Within transition-state theory on r2SCAN+rVV10, the reaction Si-OH + H2O → Si-OH + H2O of one molecule with one Si-OH bond in amorphous SiO2 containing one OH for every six silicon atoms (simulated as Si36O75H6) (at a 1.61 Å scissile bond chosen as representative, where the attacked silicon has 4 O ligands and the leaving oxygen binds 1 H and 1 Si at 127° to the bond) (remark: not checked against measurements; the glass is a bond-switching model; no tunnelling or back reaction) is found to have a pre-exponential factor including the ZPE term at 900 °C (log10 of the value in s⁻¹) of 11.4.
O randomly substituted for N in HfN (Fm-3m, No. 225) (N-site fraction 12%, overall site fraction 5.8/100) was studied in GGA-PBEsol, where its r.m.s. atomic displacement √⟨u²⟩ relative to the lattice sites equals 0.04 Å and its largest principal strain against the perfect crystal at equal volume (in any cell, uncertain by up to 2 points) equals 0.2 %.
Within r²SCAN, P(i) in Cu (Fm-3m, No. 225) (lowest-energy site, P coordinated by 6 Cu, host Cu pushed off lattice sites) (remark: rough, from a coarse k-mesh) is found to have a relaxation volume of 21.9 Å^3.
A Si atom (in C2H9N2Si; bonded to H and 2 N, and to N of the surface) of the adsorbed product of the step N-SiH(NMe2)2* + NH3 → N-SiH(NH2)(NMe2)* + HNMe2 (earlier: SiH(NMe2)3 binds at N-H and loses NMe2 as HNMe2) on NH2- and NH-covered beta-phase Si3N4(0001) (6.0 and 6.0 per nm², respectively) (areal coverage of 0.67 per square nanometer) was studied in r2SCAN ΔSCF on r2SCAN+rVV10 geometries (remark: not checked against measurements; the product may have lower forms), where its core-level Si 2p3/2 binding-energy shift (relative to Si bonded to H and 3 N in gaseous SiH(NMe2)3) equals -1.06 eV, its initial-state part of the Si 2p3/2 shift (relative to Si bonded to H and 3 N in gaseous SiH(NMe2)3) equals -0.27 eV and its final-state (screening) part of the Si 2p3/2 shift (relative to Si bonded to H and 3 N in gaseous SiH(NMe2)3) equals -0.79 eV.
Within r²SCAN, Al-substituting Si at the [001] symmetric tilt Σ5 (210) grain boundary in CsCl-type RuAl (substitutional at an Al site 3.6 Å from the GB plane, one solute per 1.19 nm²) (remark: not checked against measurements) is found to have a segregation energy relative to a substitutional site in bulk RuAl (negative = favorable segregation) of 0.04 eV.
Within harmonic transition-state theory on rev-vdW-DF2, formation of cyclo[CCCH2CHCHCCH2CH]* and H* from cyclo[CCCH2CHCHCHCH2CH]* on the Rh(211) facet (remark: this method missed its lab check on barriers) is found to have a base-10 logarithm of the forward reaction rate constant in s⁻¹ at 200 °C of 4.5, a base-10 logarithm of the forward reaction rate constant in s⁻¹ at 300 °C of 6.0, a base-10 logarithm of the forward reaction rate constant in s⁻¹ at 400 °C of 7.0 and a log10 of the reverse reaction rate per site in s⁻¹ at unit coverages and 300 °C of 7.3.
Within r²SCAN, Si_C at the (111) extrinsic stacking fault in SiC (F-43m, No. 216) (charge state 0) is found to have a nearest-neighbour distance of Si at the site closest to the fault plane of 2.149 Å, a Si nearest-neighbour distance far from the fault plane of 2.146 Å and a defect relaxation volume away from the fault, in the bulk-like region of 15.8 Å^3.
Within r2SCAN+rVV10, P21/c ZrO2 with 6.25% of the cations replaced by Mg, charge-balanced by O vacancies at 3.12% site concentration (Zr30Mg2O62 SQS supercell, one configuration, matched to the polar phase's (111) plane at +2% biaxial strain, own lowest-energy orientation) (remark: not checked against measurements) is found to have a shortest lattice parameter of the pseudocubic cell of 4.984 Å, a median of the three pseudocubic lattice parameters of 5.150 Å and a longest pseudocubic axis of 5.313 Å.